DFT results

cubic ZnCsBr3 (space group Pm-3m) by r2SCAN+rVV10 → weight loss as bromine in the first decomposition step 18.2 %
orthorhombic CsPbBr3 (space group Pnma) by r2SCAN+rVV10 → weight loss as bromine in the first decomposition step 20.7 %